DFT results

formula  space group  system  theory  remark  result
tetragonal TaNbPd  #127  1 + 1 superlattice  TM  doubtful  imaginary part of the refractive index at 589 nm 3.939
tetragonal Hf4GaSn  #124  1 + 1 superlattice  DFT-r2SCAN  doubtful: two programs disagree under PBEsol  imaginary part of the refractive index at 589 nm 2.039
orthorhombic Ag5Sn  #65  -  DFT-r2SCAN  doubtful: two programs disagree under PBEsol  imaginary part of the refractive index at 589 nm 3.966; refractive index at 193 nm 1.003
tetragonal scheelite BiVO4  -  -  DFT-PBEsol  doubtful: two programs disagree under PBEsol  imaginary part of the refractive index at 589 nm 0.350
tetragonal TaNbCo8Cu2  #115  1 + 1 superlattice  DFT-PBEsol  doubtful: two programs disagree under PBEsol  imaginary part of the refractive index at 589 nm 3.850; imaginary part of the refractive index at 193 nm 2.416